monoclinic C8H8BrNO2 [P21], at 4 GPa | HSE06+D3(BJ) | calculated energy gap: 3.2 eV
hexagonal Pd2Ge [P63/mmc] | SCAN+rVV10 | volume per atom: 15 Å3/atom
orthorhombic GaAsO4 [C2221] | HSE06 | calculated minimum direct band gap: 5.430 eV
tetragonal TiSiO4 [I41/a], +4.5% uniaxial strain along [110] | HSE06 | calculated energy gap: 3.9 eV